Calculations on gallium at the silicon position (Ga_Si) in Al₄LaPd₂Si (P4/nmm) (1/4 substitution) with OFR2 yield a density of states within about 0.4 eV of the Fermi level of 0.375 states/eV per atom.